DFT results

Calculations on In5NP3As (Cm) with DFT (r2SCAN) yield an a of 21.32 Å, a lattice parameter b of 4.069 Å, a unit-cell edge length c of 5.706 Å, a mass density of 5.263 g cm⁻³, a nearest-neighbor distance averaged over all atoms of 2.415 Å and an angle between the a and c axes of the conventional cell of 105.5 °.